* Na2PdS2 (Immm), no spin: r2SCAN density ρ 3.65 g/cm3, cohesive energy (E_coh) 3.41 eV atom⁻¹
* monoclinic (NH4)2B4O7·H2O (C2, no. 5): r2SCAN density ρ 1.54 g/cm3, E_hull (compound itself excluded from the hull) 19 meV per atom, cohesive energy (E_coh) 4.81 eV atom⁻¹